Q: What does ωB97X-D3(BJ) give for the insertion reaction VOCl3 + SiCl2 → VO(SiCl3)Cl2 in the gas phase (remark: a species has a lower, rearranged form)?
A: The interatomic distance of the former V–Cl bond in the product is 3.64 Å, the Mayer bond index for the cleaved V-Cl bond in the product is 0.04, the distance between the newly bonded V and Si atoms in the product is 2.43 Å, the BO_Mayer(V–Si) of the new bond in the product is 0.88, the distance between the newly bonded Si and Cl atoms in the product is 2.02 Å and the BO_Mayer(Si–Cl) of the new bond in the product is 1.24.